We ran mBEEF on SrLaIr (No. 156) and found that its near-Fermi-level density of states (DOS, window half-width ≈ 0.4 eV) is 0.496 states/eV per atom.